Calculated properties

At the PBEsol on HSE06 geometries level, Ge incorporated on the Zr sublattice adjacent to Hf incorporated on the Zr sublattice (GeZr–HfZr) in monoclinic zirconium dioxide (charge +1, spin 1/2, about C1 symmetry, nucleus: O with 1 Ge at 1.89 Å and 2 Zr at 2.14 to 2.28 Å, 2.63 Å from the atom with the most spin) shows an isotropic ¹⁷O hyperfine coupling a of -2.31 MHz, an axial ¹⁷O hyperfine coupling b (A∥ = a + 2b) of -9.40 MHz, a quadrupole coupling eQVzz/h of ¹⁷O of -4.85 MHz and a net spin on the atom (in its Voronoi cell) of 0.059 electrons. According to DD-PBE0 on HSE06 geometries, Ca on Al's site next to Zn on Al's site in alpha-Al2O3 (R-3c) (charge -1, spin 1/2, about C1 symmetry, nucleus: O with 3 Al at 1.85 to 1.97 Å, with the most spin) has an isotropic ¹⁷O hyperfine coupling a of -71.5 MHz, an axial ¹⁷O hyperfine coupling b (A∥ = a + 2b) of -83.6 MHz, a quadrupole coupling eQVzz/h of ¹⁷O of -8.05 MHz and a net spin on the atom (in its Voronoi cell) of 0.506 electrons. At the PBEsol on HSE06 geometries level, C incorporated on the O sublattice adjacent to Sn incorporated on the Hf sublattice (CO–SnHf) in baddeleyite-type hafnia (charge -1, spin 1/2, on the O site with 4 Hf at a mean 2.20 Å, about C1 symmetry, nucleus: O with 3 Hf at 2.08 to 2.14 Å, 2.68 Å from the atom with the most spin) (remark: this charge is never the stable one) shows an isotropic ¹⁷O hyperfine coupling a of -10.8 MHz, an axial ¹⁷O hyperfine coupling b (A∥ = a + 2b) of -8.88 MHz, a quadrupole coupling eQVzz/h of ¹⁷O of 1.30 MHz and a net spin on the atom (in its Voronoi cell) of 0.057 electrons. According to r2SCAN on HSE06 geometries, Al on Zr's site next to N on O's site in HfZrO4 (Pc) (polar orthorhombic phase, Hf and Zr in alternate (001) planes, charge +3, spin 1/2, on the O site with 1 Hf and 2 Zr at a mean 2.11 Å, about C1 symmetry, nucleus: O with 1 N at 1.32 Å, 1 Zr at 2.17 Å and 1 Hf at 2.51 Å, 1.32 Å from the atom with the most spin) (remark: in a test radical the isotropic part was over 25% off the all-electron value) has an isotropic ¹⁷O hyperfine coupling a of -33.2 MHz and an axial ¹⁷O hyperfine coupling b (A∥ = a + 2b) of -40.2 MHz. At the r2SCAN on HSE06 geometries level, In incorporated on the Ga sublattice adjacent to Zn incorporated on the Ga sublattice (InGa–ZnGa) in monoclinic gallium(III) oxide (charge 0, spin 1/2, on the Ga site with 4 O at a mean 1.84 Å and the Ga site with 6 O at a mean 2.00 Å, about Cs symmetry, nucleus: O with 1 Zn at 2.02 Å and 2 Ga at 2.05 Å, with the most spin) (remark: in a test radical the isotropic part was over 25% off the all-electron value) shows an isotropic ¹⁷O hyperfine coupling a of -91.1 MHz and an axial ¹⁷O hyperfine coupling b (A∥ = a + 2b) of -110 MHz. At the DD-PBE0 on HSE06 geometries level, B incorporated on the Mg sublattice adjacent to N incorporated on the O sublattice (BMg–NO) in magnesia (Fm-3m) (charge -1, spin 1/2, about Cs symmetry, nucleus: O with 5 Mg at 1.95 to 2.05 Å, 2.81 Å from the atom with the most spin) (remark: this charge is never the stable one) shows an isotropic ¹⁷O hyperfine coupling a of -31.6 MHz, an axial ¹⁷O hyperfine coupling b (A∥ = a + 2b) of -4.34 MHz, a quadrupole coupling eQVzz/h of ¹⁷O of 1.73 MHz and a net spin on the atom (in its Voronoi cell) of 0.036 electrons. According to r2SCAN on HSE06 geometries, Al incorporated on the Y sublattice adjacent to a H interstitial (Al(Y)–H(i)) in cubic yttria (Ia-3) (charge 0, spin 1/2, on the Y site with 6 O at a mean 2.28 Å, about C1 symmetry, nucleus: O with 1 H at 1.90 Å and 3 Y at 2.19 to 2.21 Å, 1.9 Å from the atom with the most spin) (remark: this charge is never the stable one; in a test radical the isotropic part was over 25% off the all-electron value) has an isotropic ¹⁷O hyperfine coupling a of -78.5 MHz and an axial ¹⁷O hyperfine coupling b (A∥ = a + 2b) of -42.0 MHz. At the r2SCAN on HSE06 geometries level, F incorporated on the O sublattice adjacent to an O vacancy (FO–VO) in rutile germania (charge 0, spin 1/2, about C2v symmetry, nucleus: O with 3 Ge at 1.87 to 1.92 Å, 3.48 Å from the atom with the most spin, mean of 4 alike) (remark: in a test radical the isotropic part was over 25% off the all-electron value) shows an isotropic ¹⁷O hyperfine coupling a of -3.07 MHz and an axial ¹⁷O hyperfine coupling b (A∥ = a + 2b) of -0.22 MHz.